gaseous HfF4(CO), name: carbonyltetrafluorohafnium / binary-encounter-Bethe (BEB) theory on G0W0 levels//ωB97X-D3(BJ) (remark: not checked against measurements) / total electron-impact ionization cross section at 200 eV 9.95 Å² / total electron-impact ionization cross section at 500 eV 6.55 Å² / total electron-impact ionization cross section at 1000 eV 4.16 Å²
gaseous HfF4(OMe2), name: (dimethyl ether)tetrafluorohafnium / binary-encounter-Bethe (BEB) theory on G0W0 levels//ωB97X-D3(BJ) (remark: not checked against measurements) / total electron-impact ionization cross section at 200 eV 13.7 Å² / total electron-impact ionization cross section at 500 eV 8.77 Å² / total electron-impact ionization cross section at 1000 eV 5.51 Å²
gaseous CrI, name: chromium monoiodide / binary-encounter-Bethe (BEB) theory on Hartree-Fock orbitals with an ωB97M-V threshold (remark: not checked against measurements; its ionization threshold is unsure) / total electron-impact ionization cross section at 200 eV 7.21 Å² / total electron-impact ionization cross section at 500 eV 4.20 Å² / total electron-impact ionization cross section at 1000 eV 2.55 Å²
gaseous BO2, name: boron dioxide / binary-encounter-Bethe (BEB) theory on G0W0 levels//ωB97X-D3(BJ) (remark: not checked against measurements) / total electron-impact ionization cross section at 200 eV 3.82 Å² / total electron-impact ionization cross section at 500 eV 2.41 Å² / total electron-impact ionization cross section at 1000 eV 1.51 Å²
gaseous XeF4, name: xenon tetrafluoride / binary-encounter-Bethe (BEB) theory on G0W0 levels//ωB97X-D3(BJ) (remark: not checked against measurements) / total electron-impact ionization cross section at 200 eV 8.09 Å² / total electron-impact ionization cross section at 500 eV 5.27 Å² / total electron-impact ionization cross section at 1000 eV 3.34 Å²
gaseous NbF4(OiPr), name: tetrafluoro(isopropoxo)niobium / binary-encounter-Bethe (BEB) theory on G0W0 levels//ωB97X-D3(BJ) (remark: not checked against measurements) / total electron-impact ionization cross section at 200 eV 15.7 Å² / total electron-impact ionization cross section at 500 eV 9.93 Å² / total electron-impact ionization cross section at 1000 eV 6.21 Å²